DFT results

crystal & symmetry & method & theoretical maximum bandgap in the neighbourhood of the Fermi energy [eV] & theoretical energy separation between the highest filled and lowest empty states [eV] & expt. \\
\hline
Ga2PAs & Pm & rSCAN & 1.606 & 1.606 & GaP0.5As0.5 (alloy, F-43m): band gap = 2.05 eV \\